Relaxed structures from a DFT study of Al(hfac)Cl2 adsorbed on Al/Cu-terminated θ-CuAl2(101)

They can include metastable forms and reference structures, such as a clean host or a free molecule. Learned potentials proposed many of the starting structures, and made any amorphous part.

A slab (Al65C5Cl2Cu32F6HO2), relaxed in rev-vdW-DF2 with the first 40 atoms held:
113
Lattice="14.366 0 0 -5.9777 13.0633 0 0 0 25" pbc="T T F"
Al 4.841 0.175 6
Al 9.481 1.808 6
Al -0.245 3.441 6
Al 4.395 5.074 6
Al 9.035 6.707 6
Al -0.691 8.339 6
Al 3.949 9.972 6
Al 8.589 11.605 6
Cu 0.677 1.055 6.348
Cu 5.317 2.688 6.348
Cu 9.958 4.321 6.348
Cu 0.232 5.954 6.348
Cu 4.872 7.587 6.348
Cu 9.512 9.22 6.348
Cu -0.214 10.852 6.348
Cu 4.426 12.485 6.348
Al 12.49 0.901 6.696
Al 2.764 2.534 6.696
Al 7.404 4.167 6.696
Al -2.322 5.8 6.696
Al 2.318 7.433 6.696
Al 6.958 9.066 6.696
Al -2.768 10.699 6.696
Al 1.872 12.332 6.696
Al 7.045 1.556 7.896
Al 11.685 3.189 7.896
Al 1.959 4.822 7.896
Al 6.599 6.455 7.896
Al -3.127 8.088 7.896
Al 1.513 9.721 7.896
Al 6.153 11.353 7.896
Al -3.573 12.986 7.896
Cu 4.492 1.402 8.244
Cu 9.132 3.035 8.244
Cu -0.594 4.668 8.244
Cu 4.046 6.301 8.244
Cu 8.686 7.934 8.244
Cu -1.04 9.567 8.244
Cu 3.6 11.2 8.244
Cu 8.24 12.833 8.244
Al 10.034 0.649 8.585
Al 0.312 2.266 8.594
Al 4.951 3.915 8.582
Al 9.611 5.545 8.6
Al -0.161 7.186 8.594
Al 4.499 8.811 8.584
Al 9.145 10.431 8.619
Al -0.57 12.089 8.582
Al 2.286 7.394 9.742
Al -2.764 10.7 9.705
Al 1.854 12.288 9.741
Al 12.468 0.842 9.766
Al 2.754 2.497 9.761
Al 7.381 4.113 9.759
Al -2.339 5.766 9.85
Al 6.927 9.007 9.764
Cu 8.273 1.729 10.148
Cu -1.453 3.352 10.129
Cu 3.186 5.002 10.145
Cu 2.729 9.896 10.133
Cu 7.373 11.52 10.145
Cu 3.659 0.113 10.164
Cu 7.829 6.63 10.158
Cu -1.9 8.29 10.209
Al 5.721 1.499 10.54
Al 10.369 3.126 10.483
Al 0.626 4.805 10.527
Al 5.271 6.431 10.509
Al 9.925 8.032 10.533
Al 4.823 11.314 10.505
Al -4.927 13.016 10.477
Al 0.145 9.792 10.587
Al 9.531 5.447 11.604
Al -0.144 7.153 11.607
Al 9.956 0.567 11.661
Al 0.218 2.253 11.687
Al 4.876 3.845 11.65
Al 4.418 8.745 11.669
Al 9.044 10.392 11.665
Cu -3.278 11.835 11.947
Al -0.699 12.028 11.914
Cu 7.437 0.353 12.023
Cu 12.069 1.941 12.034
Cu 2.342 3.638 12.032
Cu 6.985 5.242 12.028
Cu 1.912 8.542 12.03
Cu 6.526 10.133 12.034
Cu -2.688 6.869 12.159
Al 11.989 4.4 12.344
Al 2.38 6.157 12.344
Al -2.781 9.481 12.264
Al 1.994 11.06 12.325
Al 2.738 1.25 12.351
Al 7.405 2.855 12.362
Al 6.939 7.746 12.366
Al 6.513 12.626 12.361
O -2.441 9.129 14.013
C -2.446 7.62 14.076
F 9.545 7.749 14.43
H -0.87 6.11 14.462
Cl -0.728 11.852 14.527
C -1.177 7.131 14.689
C 10.717 7.263 14.938
F 10.582 5.92 15.06
Al -1.855 10.156 15.404
F 1.158 6.032 15.605
C -0.415 7.84 15.559
F 1.943 8.072 15.705
O -0.657 9.053 16.047
C 0.9 7.281 16.078
F -3.552 7.767 16.201
Cl -3.354 10.975 16.618
F 0.908 7.216 17.425

A slab (Al65C5Cl2Cu32F6HO2), relaxed in rev-vdW-DF2 with the first 40 atoms held:
113
Lattice="14.366 0 0 -5.9777 13.0633 0 0 0 25" pbc="T T F"
Al 4.841 0.175 6
Al 9.481 1.808 6
Al -0.245 3.441 6
Al 4.395 5.074 6
Al 9.035 6.707 6
Al -0.691 8.339 6
Al 3.949 9.972 6
Al 8.589 11.605 6
Cu 0.677 1.055 6.348
Cu 5.317 2.688 6.348
Cu 9.958 4.321 6.348
Cu 0.232 5.954 6.348
Cu 4.872 7.587 6.348
Cu 9.512 9.22 6.348
Cu -0.214 10.852 6.348
Cu 4.426 12.485 6.348
Al 12.49 0.901 6.696
Al 2.764 2.534 6.696
Al 7.404 4.167 6.696
Al -2.322 5.8 6.696
Al 2.318 7.433 6.696
Al 6.958 9.066 6.696
Al -2.768 10.699 6.696
Al 1.872 12.332 6.696
Al 7.045 1.556 7.896
Al 11.685 3.189 7.896
Al 1.959 4.822 7.896
Al 6.599 6.455 7.896
Al -3.127 8.088 7.896
Al 1.513 9.721 7.896
Al 6.153 11.353 7.896
Al -3.573 12.986 7.896
Cu 4.492 1.402 8.244
Cu 9.132 3.035 8.244
Cu -0.594 4.668 8.244
Cu 4.046 6.301 8.244
Cu 8.686 7.934 8.244
Cu -1.04 9.567 8.244
Cu 3.6 11.2 8.244
Cu 8.24 12.833 8.244
Al 10.047 0.643 8.584
Al 0.307 2.265 8.615
Al 4.948 3.913 8.586
Al 9.585 5.555 8.577
Al -0.142 7.18 8.591
Al 4.489 8.817 8.583
Al 9.13 10.437 8.603
Al -0.595 12.094 8.594
Al 2.734 2.503 9.725
Al 7.377 4.125 9.747
Al -2.342 5.74 9.739
Al -2.781 10.66 9.723
Al 1.853 12.3 9.743
Al 12.465 0.844 9.763
Al 2.299 7.399 9.754
Al 6.926 9.014 9.751
Cu 8.296 1.74 10.142
Cu -1.433 3.355 10.149
Cu 3.199 5.018 10.13
Cu 7.822 6.624 10.146
Cu 7.374 11.52 10.145
Cu -1.889 8.282 10.174
Cu 2.706 9.916 10.151
Cu 3.673 0.088 10.263
Al 5.766 1.507 10.526
Al 10.389 3.155 10.51
Al 0.653 4.797 10.487
Al 5.267 6.467 10.514
Al 9.916 8.039 10.504
Al 4.817 11.334 10.511
Al -4.903 12.983 10.533
Al 0.098 9.849 10.609
Al -0.191 7.115 11.606
Al 10.019 0.599 11.663
Al 0.328 2.234 11.686
Al 4.908 3.901 11.65
Al 9.509 5.458 11.667
Al 4.408 8.762 11.671
Al 9.019 10.288 11.662
Cu 7.518 0.388 12.031
Cu 12.126 1.983 12.042
Cu 2.355 3.674 12.002
Cu 6.983 5.271 12.034
Cu -2.753 6.84 11.986
Cu 1.878 8.541 12.015
Cu 6.503 10.149 12.028
Cu -3.318 11.659 11.954
Al -0.672 12.153 12.059
Al 3.463 1.541 12.278
Al 7.561 2.918 12.338
Al 12.09 4.485 12.35
Al 1.927 11.068 12.34
Al 6.563 12.656 12.346
Al 2.334 6.159 12.352
Al 6.991 7.779 12.359
Al -2.662 9.351 12.376
O -1.22 12.495 13.887
C 3.789 0.557 14.07
H 1.551 0.572 14.153
Cl -1.105 9.261 14.38
C 2.443 0.042 14.491
F 5.599 1.978 14.751
C 4.384 1.489 15.118
F 3.561 2.545 15.323
F 9.102 10.31 15.299
Al -1.097 11.3 15.268
F 8.302 12.347 15.254
C -3.689 12.082 15.372
C -5.069 11.576 15.763
O -2.718 11.389 15.946
F 4.57 0.884 16.329
Cl 0.64 11.43 16.432
F -5.217 11.543 17.1

A slab (Al65C5Cl2Cu32F6HO2), relaxed in rev-vdW-DF2 with the first 40 atoms held:
113
Lattice="14.366 0 0 -5.9777 13.0633 0 0 0 25" pbc="T T F"
Al 4.841 0.175 6
Al 9.481 1.808 6
Al -0.245 3.441 6
Al 4.395 5.074 6
Al 9.035 6.707 6
Al -0.691 8.339 6
Al 3.949 9.972 6
Al 8.589 11.605 6
Cu 0.677 1.055 6.348
Cu 5.317 2.688 6.348
Cu 9.958 4.321 6.348
Cu 0.232 5.954 6.348
Cu 4.872 7.587 6.348
Cu 9.512 9.22 6.348
Cu -0.214 10.852 6.348
Cu 4.426 12.485 6.348
Al 12.49 0.901 6.696
Al 2.764 2.534 6.696
Al 7.404 4.167 6.696
Al -2.322 5.8 6.696
Al 2.318 7.433 6.696
Al 6.958 9.066 6.696
Al -2.768 10.699 6.696
Al 1.872 12.332 6.696
Al 7.045 1.556 7.896
Al 11.685 3.189 7.896
Al 1.959 4.822 7.896
Al 6.599 6.455 7.896
Al -3.127 8.088 7.896
Al 1.513 9.721 7.896
Al 6.153 11.353 7.896
Al -3.573 12.986 7.896
Cu 4.492 1.402 8.244
Cu 9.132 3.035 8.244
Cu -0.594 4.668 8.244
Cu 4.046 6.301 8.244
Cu 8.686 7.934 8.244
Cu -1.04 9.567 8.244
Cu 3.6 11.2 8.244
Cu 8.24 12.833 8.244
Al 10.043 0.635 8.607
Al 0.315 2.286 8.594
Al 4.948 3.912 8.587
Al 9.572 5.529 8.593
Al -0.127 7.189 8.577
Al 4.528 8.806 8.599
Al 9.123 10.445 8.59
Al -0.585 12.079 8.583
Al 12.471 0.905 9.729
Al -2.352 5.802 9.698
Al -2.792 10.662 9.742
Al 2.753 2.489 9.766
Al 7.377 4.104 9.77
Al 2.298 7.372 9.764
Al 1.843 12.266 9.76
Al 6.94 9.019 9.857
Cu 3.639 0.105 10.148
Cu 8.273 1.726 10.144
Cu 7.835 6.617 10.139
Cu -1.89 8.277 10.146
Cu -1.449 3.388 10.159
Cu 3.192 4.991 10.153
Cu 2.743 9.884 10.15
Cu 7.385 11.53 10.189
Al 5.726 1.523 10.51
Al 10.355 3.206 10.499
Al 0.647 4.813 10.509
Al 5.299 6.377 10.481
Al 9.911 8.065 10.516
Al 0.192 9.699 10.513
Al 4.861 11.251 10.519
Al -4.897 12.975 10.522
Al 9.986 0.547 11.549
Al 4.442 8.684 11.587
Al 9.121 10.391 11.605
Al 0.252 2.228 11.662
Al 4.883 3.836 11.666
Al 9.544 5.504 11.682
Al -0.215 7.118 11.671
Al -0.648 12.013 11.669
Cu 7.447 0.334 12.028
Cu 12.047 2.057 12.05
Cu 2.353 3.62 12.041
Cu 7.007 5.21 12.04
Cu -2.756 6.948 12.031
Cu 1.9 8.505 12.033
Cu -3.166 11.799 12.022
Al -2.115 4.652 12.241
Cu 6.561 10.129 12.18
Al 6.635 12.723 12.219
Al -2.704 9.432 12.35
Al 2.783 1.234 12.367
Al 7.413 2.826 12.37
Al 2.325 6.122 12.37
Al 6.918 7.671 12.357
Al 1.876 11.009 12.371
O 6.711 12.429 14.011
C 6.463 10.935 14.092
Cl 11.284 2.232 14.445
H 4.646 9.722 14.471
F 8.833 10.659 14.451
C 5.14 10.659 14.725
C 7.59 10.412 14.972
F 7.493 9.074 15.16
Al 12.26 0.485 15.395
C 4.539 11.466 15.633
F 2.701 9.933 15.749
F 2.254 12.072 15.841
O 5.004 12.611 16.131
F 7.592 10.988 16.207
C 3.169 11.127 16.196
Cl -0.456 1.18 16.486
F 3.192 11.078 17.544

A slab (Al65C5Cl2Cu32F6HO2), relaxed in rev-vdW-DF2 with the first 40 atoms held:
113
Lattice="14.366 0 0 -5.9777 13.0633 0 0 0 25" pbc="T T F"
Al 4.841 0.175 6
Al 9.481 1.808 6
Al -0.245 3.441 6
Al 4.395 5.074 6
Al 9.035 6.707 6
Al -0.691 8.339 6
Al 3.949 9.972 6
Al 8.589 11.605 6
Cu 0.677 1.055 6.348
Cu 5.317 2.688 6.348
Cu 9.958 4.321 6.348
Cu 0.232 5.954 6.348
Cu 4.872 7.587 6.348
Cu 9.512 9.22 6.348
Cu -0.214 10.852 6.348
Cu 4.426 12.485 6.348
Al 12.49 0.901 6.696
Al 2.764 2.534 6.696
Al 7.404 4.167 6.696
Al -2.322 5.8 6.696
Al 2.318 7.433 6.696
Al 6.958 9.066 6.696
Al -2.768 10.699 6.696
Al 1.872 12.332 6.696
Al 7.045 1.556 7.896
Al 11.685 3.189 7.896
Al 1.959 4.822 7.896
Al 6.599 6.455 7.896
Al -3.127 8.088 7.896
Al 1.513 9.721 7.896
Al 6.153 11.353 7.896
Al -3.573 12.986 7.896
Cu 4.492 1.402 8.244
Cu 9.132 3.035 8.244
Cu -0.594 4.668 8.244
Cu 4.046 6.301 8.244
Cu 8.686 7.934 8.244
Cu -1.04 9.567 8.244
Cu 3.6 11.2 8.244
Cu 8.24 12.833 8.244
Al 10.066 0.656 8.578
Al 0.303 2.264 8.618
Al 4.941 3.91 8.585
Al 9.591 5.552 8.577
Al -0.157 7.175 8.589
Al 4.475 8.822 8.59
Al 9.124 10.445 8.585
Al -0.601 12.086 8.608
Al 2.727 2.491 9.742
Al 7.38 4.129 9.746
Al 2.292 7.377 9.725
Al -2.791 10.631 9.715
Al 1.861 12.343 9.675
Al 12.469 0.847 9.774
Al -2.342 5.732 9.765
Al 6.922 9.014 9.754
Cu 8.303 1.757 10.129
Cu 3.193 5.008 10.128
Cu 7.819 6.623 10.147
Cu 7.364 11.521 10.141
Cu -1.435 3.353 10.156
Cu -1.913 8.254 10.155
Cu 2.69 9.94 10.194
Cu 3.667 0.099 10.266
Al 5.766 1.536 10.483
Al 10.391 3.151 10.513
Al 0.651 4.786 10.501
Al 5.262 6.458 10.511
Al 9.911 8.017 10.499
Al 4.81 11.354 10.519
Al -4.909 12.989 10.528
Al 0.063 9.793 10.625
Al -0.23 7.095 11.644
Al 4.408 8.754 11.648
Al 8.992 10.303 11.637
Al 9.985 0.599 11.695
Al 0.326 2.22 11.704
Al 4.903 3.916 11.655
Al 9.504 5.449 11.68
Cu -3.303 11.642 11.902
Cu 7.479 0.419 11.975
Cu 12.114 1.978 12.049
Cu 2.365 3.647 12.013
Cu 6.981 5.266 12.036
Cu -2.76 6.832 12.031
Cu 1.861 8.481 11.951
Cu 6.493 10.149 12.032
Al -0.705 12.136 11.99
Al 3.554 1.55 12.326
Al 1.864 11.129 12.274
Al 7.543 2.91 12.353
Al 12.082 4.472 12.368
Al 2.324 6.124 12.357
Al 6.962 7.772 12.36
Al -2.835 9.302 12.38
Al 6.548 12.651 12.363
O -1.152 12.435 13.849
C 4.185 0.695 14.134
F -3.935 12.674 14.339
Cl 1.588 10.578 14.604
H 5.054 2.674 14.688
C 5.12 1.602 14.873
C 2.944 0.423 14.979
Al -0.336 11.588 15.247
F 2.305 1.581 15.257
C 6.015 1.159 15.783
Cl -1.443 9.98 16.027
F 8.275 1.805 16.071
F 6.779 3.4 16.105
F -2.76 12.877 16.165
O 0.22 12.959 16.174
C 7 2.106 16.444
F 6.944 2.016 17.789
